Calculated properties

We ran r2SCAN meta-GGA on a Ca–Ca defect pair (Ca_Al–Ca_Al) in α-Al2O3 [R-3c] (minimum-energy configuration at every charge state) (remark: the pair may not be bound; not checked against measurements) and found that its min eig(Pij), elastic dipole tensor, q = -2, EF − E_VBM = 0 (positive for expansion) is 17.7 eV, its median eigenvalue of Pij for q = -2 and EF = Ev (positive = lattice expansion) is 50.9 eV and its most positive principal value of the elastic dipole tensor for charge state -2, Fermi level pinned at the VBM (positive for an expansive defect) is 54.0 eV. We ran HSE06 hybrid DFT on a Ti–La defect pair (Ti_Hf–La_Zr) in HfO4Zr [Pc] (ordered alloy, lowest-energy configuration for each charge state) (remark: not checked against measurements) and found that its min eig(Pij), elastic dipole tensor, q = -1, EF − E_VBM = 0 (positive for expansion) is 10.1 eV, its median eigenvalue of Pij for q = -1 and EF = Ev (positive = lattice expansion) is 12.5 eV and its most positive principal value of the elastic dipole tensor for charge state -1, Fermi level pinned at the VBM (positive for an expansive defect) is 18.5 eV. We ran DD-r2SCAN on a Zn–N defect pair (Zn_i–N_O) in wurtzite OZn [P6_3mc] (minimum-energy configuration at every charge state) (remark: not checked against measurements) and found that its min eig(Pij), elastic dipole tensor, q = +1, EF − E_VBM = 0 (positive for expansion) is 10.4 eV, its median eigenvalue of Pij for q = +1 and EF = Ev (positive = lattice expansion) is 13.3 eV and its most positive principal value of the elastic dipole tensor for charge state +1, Fermi level pinned at the VBM (positive for an expansive defect) is 14.6 eV.